DFT results

r²SCAN gives a neutral Ti monovacancy in Ti$_5$VC$_6$ [C2/m, No. 12] (lattice site 2a (0 0 0), μ_Ti at the Ti-rich limit) a formation energy before relaxation of 8.61 eV and a change in total magnetization of 0.0 Bohr magnetons.
r²SCAN gives the (010) MgAlF$_5$ surface [Immm, No. 71] (F-terminated, with MgAlF$_3$ beneath) a surface energy σ of 0.69 J m-2.
r²SCAN gives a Zn–Zn defect pair (Zn$_{\mathrm{Ga}}$–Zn$_{\mathrm{Ga}}$) in beta-Ga$_2$O$_3$ an association energy for Zn$_{\mathrm{Ga}}^{0}$ + Zn$_{\mathrm{Ga}}^{0}$ → (Zn$_{\mathrm{Ga}}$-Zn$_{\mathrm{Ga}}$)$^{0}$ (energy cost of separating the pair) of 0.39 eV, an association energy for Zn$_{\mathrm{Ga}}^{-}$ + Zn$_{\mathrm{Ga}}^{0}$ → (Zn$_{\mathrm{Ga}}$-Zn$_{\mathrm{Ga}}$)$^{-}$ (energy cost of separating the pair) of 0.25 eV and an association energy for Zn$_{\mathrm{Ga}}^{-}$ + Zn$_{\mathrm{Ga}}^{-}$ → (Zn$_{\mathrm{Ga}}$-Zn$_{\mathrm{Ga}}$)$^{2-}$ (energy cost of separating the pair) of -0.35 eV.
r²SCAN with HSE06 band edges gives substitutional Tb on the Cu site in CuGa$_3$As$_2$Se$_2$ [P$\bar{4}$m2, No. 115] (remark: further charges may be stable; 4f levels left out) an E(2+/+) - E$_{VBM}$ of 0.94 eV, an E$_{CBM}$ - E(2+/+) of 0.03 eV, an E(+/0) - E$_{VBM}$ of 0.96 eV and an E$_{CBM}$ - E(+/0) of 0.01 eV.